Computed values

HSE gives a CaMgF4(001) slab in C2/c, No. 15 (7.8 Å film) a nearest-neighbor distance averaged over all atoms of 2.018 Å, a geometric slab thickness excluding atomic radii of 7.045 Å and a smallest interatomic separation of 1.907 Å.